Computed values

formula  symmetry  case  method  remark  result
hexagonal VCrIr6  P-6m2, No. 187  neutral antisite vanadium on the iridium sublattice (site 1 of 2), 24-atom cell  MS-B86bl  -  DOS near E_F (about ±0.4 eV) 0.694 states/eV per atom
tetragonal Y2O2BrI  P4mm, No. 99  selenium-on-bromine substitution (Se(Br)), 1 in 4  PBEsol  -  M_tot per cell 1 μ_B
monoclinic Hf4ZrSe10  C2/m, No. 12  nanosheet, 1 layer  MS2  doubtful: it includes the strain energy of another functional's geometry  formation energy from the elements -1.37 eV per atom
monoclinic Ti5Nb3C4  Cm, No. 8  neutral titanium-site vacancy (V(Ti)) (site 1 of 4), 24-atom cell  r²SCAN  -  average displacement of first-nearest-neighbor atoms away from the defect site 0.062 Å; maximum change in position of a host atom 0.101 Å
hexagonal Mg6YAg4  P-6m2, No. 187  manganese-on-magnesium substitution (Mn(Mg)) (13-fold site), 1 in 18  r²SCAN  -  DOS near E_F (about ±0.4 eV) 0.419 states/eV per atom; degree of spin polarisation around E_F -4.80 %; M_tot per cell 4.343 μ_B; maximum site-projected spin moment 4.451 μ_B
orthorhombic K2PdF3Br  Amm2, No. 38  -  HSE06  -  unit-cell parameter a 3.717 Å; b lattice parameter 10.06 Å; cell length c 7.927 Å; ρ 3.602 g cm⁻³; average distance from each atom to its closest neighbor 2.251 Å; minimum interatomic distance 1.965 Å
BaNiSi  -  (001)-oriented slab, about 8 Å thick (on the ordered crystal's own axes), with Pb for the outermost Si  PBEsol  -  electron work function 4.19 eV
tetragonal MgPt5As  P4/mmm, No. 123  -  TPSS  -  DOS near E_F (about ±0.4 eV) 0.433 states/eV per atom
trigonal Ti2Pt2SSe7  P3m1, No. 156  tellurium-on-selenium substitution (Te(Se)) (site 6 of 7), 1 in 21  rVV10  -  DOS near E_F (about ±0.4 eV) 0.408 states/eV per atom
ZrNbMn2  P4/mmm  (110) surface, 6.5 Å film  MACE-MPA-0 (machine-learned potential)  -  surface energy γ 1.81 J/m2
cubic YPtPdIn  F-43m, No. 216  -  PET-MAD-S 1.6 (machine-learned potential)  -  formation energy from the elements -0.96 eV per atom
trigonal Ca3In4Ge2  P31m, No. 157  -  r²SCAN+SOC  -  DOS near E_F (about ±0.4 eV) 0.343 states/eV per atom
monoclinic InGa3As2Sb2  C2, No. 5  -  HSE06  -  calculated largest gap near E_F 0.656 eV; calculated energy separation between the highest filled and lowest empty states 0.656 eV
hexagonal ScNi2Al3  P63/mmc, No. 194  gold-on-nickel substitution (Au(Ni)), 1 in 16  PBEsol  -  DOS near E_F (about ±0.4 eV) 0.432 states/eV per atom
trigonal CaPb2Te3  P-3m1, No. 164  neutral calcium-site vacancy (V(Ca)), 24-atom cell, from the pure elements  HSE06  doubtful: it includes the strain energy of another functional's geometry  E_form 5.23 eV
hexagonal La3FeAl3Si2  P-62m, No. 189  (10-10)-oriented surface, 18.3 Å film  vdW-DF3-opt1  -  DOS near E_F (about ±0.2 eV) 0.509 states/eV per atom
tetragonal RbK2Mn2F7  I4/mmm, No. 139  gallium-on-manganese substitution (Ga(Mn)), 1 in 4  r²SCAN  not the ground state; doubtful  substitution energy 2.47 eV
monoclinic Ti4Si5Ge3  Cm, No. 8  -  SG4  -  formation energy referenced to the Cmcm phases of TiSi2 and TiGe2 16.82 meV atom⁻¹
orthorhombic Rb2As3  Fmmm, No. 69  neutral oxygen in an interstitial position (O(i)), 30-atom cell, Rb-rich  MACE-MPA-0 (machine-learned potential)  -  E_form -2.30 eV
triclinic In6Ga2P3As5  P1, No. 1  neutral antisite gallium on the phosphorus sublattice (Ga(P)) (next to 2 Ga and 2 In), 32-atom cell, from the pure elements  r²SCAN  -  E_form 2.07 eV
tetragonal RhCo  P4/mmm, No. 123  -  r²SCAN  -  atomic volume 12.7 Å^3/atom
tetragonal RuCo2Ni3Al6  I4mm, No. 107  neutral antisite cobalt on the nickel sublattice (Co(Ni)) (site 3 of 3), 24-atom cell, from the pure elements  PBEsol  -  E_form 0.11 eV
Te6As7P  Pm  -  HSE06+D3(BJ)  -  DOS near E_F (about ±0.4 eV) 0.144 states/eV per atom
orthorhombic Hf3Ni4Ge2Si2  Immm, No. 71  -  r²SCAN  -  Debye characteristic temperature from elastic data 449.1 K